PBEsol predicts that CsTlSe2 (space group I4/mcm) has an average volume per atom of 33.2 Å^3/atom.